{"compound": "AgBaSb", "space_group": "P63/mmc", "system": "substitutional Cd impurity at the Ag site, 1 out of 8", "method": "HSE06 hybrid DFT", "calculated widest gap in the density of states around EF [eV]": 0.331, "calculated energy separation between the highest filled and lowest empty states [eV]": 0.000}
{"compound": "MnV2Ti2", "space_group": "I4/mmm", "method": "r2SCAN meta-GGA", "ΔEf [eV/atom]": 0.0}